Within r2SCAN+rVV10, BiIn₂GaS₆ (space group P2₁/m) is found to have an energy of formation of -0.72 eV per atom.